{"formula": "WBr2 + Br⁺ + 2e⁻ channel in the electron ionization of gas-phase WBr3", "xc": "r²SCAN-D4//ωB97X-D3(BJ)", "remark": "not checked against measurements", "reaction threshold energy from thermochemistry at 0 K [eV]": 15.71}
{"formula": "dissociative ionization of gas-phase IrO2Br by electron impact to give IrOBr⁺ + O + 2e⁻", "xc": "ωB97M-V//ωB97X-D3(BJ)", "remark": "not checked against measurements", "reaction threshold energy from thermochemistry at 0 K [eV]": 14.53}
{"formula": "gas-phase dissociative electron attachment e⁻ + WF5(OEt) → WF4(OEt)⁻ + F", "xc": "r²SCAN-D4//ωB97X-D3(BJ)", "remark": "not checked against measurements", "reaction threshold energy from thermochemistry at 0 K [eV]": 3.96}
{"formula": "the gas-phase ion-pair formation e⁻ + TiO → Ti⁺ + O⁻ + e⁻", "xc": "CCSD(T)//ωB97X-D3(BJ)", "remark": "not checked against measurements; some of this molecule's thresholds have a large triples correction", "reaction threshold energy from thermochemistry at 0 K [eV]": 12.51}
{"formula": "gas-phase ion-pair formation e⁻ + ZnEt(NEtMe) → Zn(NEtMe)⁻ + C2H5⁺ + e⁻", "xc": "B2GP-PLYP-D3(BJ)//ωB97X-D3(BJ)", "remark": "not checked against measurements", "reaction threshold energy from thermochemistry at 0 K [eV]": 9.72}
{"formula": "the gas-phase ion-pair formation e⁻ + TeH(tBu) → TeH⁻ + tBu⁺ + e⁻", "xc": "PBE0-D3(BJ)//ωB97X-D3(BJ)", "remark": "not checked against measurements", "reaction threshold energy from thermochemistry at 0 K [eV]": 6.66}
{"formula": "gas-phase dissociative electron attachment e⁻ + Te(SiMe3) → Te + SiMe3⁻", "xc": "B2GP-PLYP-D3(BJ)//ωB97X-D3(BJ)", "remark": "not checked against measurements", "reaction threshold energy from thermochemistry at 0 K [eV]": 2.14}
{"formula": "H⁻ production by DEA to gas-phase SiH2Br2 with SiHBr2 as the neutral fragment", "xc": "ωB97M-V//ωB97X-D3(BJ)", "remark": "not checked against measurements", "reaction threshold energy from thermochemistry at 0 K [eV]": 3.05}
{"formula": "H⁻ production by DEA to gas-phase OsH4 with OsH3 as the neutral fragment", "xc": "PBE0-D3(BJ)//ωB97X-D3(BJ)", "remark": "not checked against measurements", "reaction threshold energy from thermochemistry at 0 K [eV]": 2.30}
{"formula": "gas-phase dissociative ionization e⁻ + nHexNH2 → CH3CH2CH2CH2CH2CH2NH + H⁺ + 2 e⁻", "case": "parent molecule: hexylamine", "xc": "r²SCAN-D4//ωB97X-D3(BJ)", "reaction threshold energy from thermochemistry at 0 K [eV]": 17.60}
{"formula": "gas-phase dissociative ionization e⁻ + Mo(MeCp)(CO)2(NO) → Mo(CO)2(NO) + MeCp⁺ + 2 e⁻", "xc": "ωB97M-V//ωB97X-D3(BJ)", "remark": "not checked against measurements; the double hybrid and the other functionals disagree; a ground state's spin is unsure", "reaction threshold energy from thermochemistry at 0 K [eV]": 13.10}
{"formula": "gas-phase dissociative ionization e⁻ + SiMe2(OSiMe3)2 → CH3Si(O)(CH3)OSi(CH3)3 + SiMe3⁺ + 2 e⁻", "case": "parent molecule: octamethyltrisiloxane", "xc": "B2GP-PLYP-D3(BJ)//ωB97X-D3(BJ)", "remark": "not checked against measurements", "reaction threshold energy from thermochemistry at 0 K [eV]": 12.13}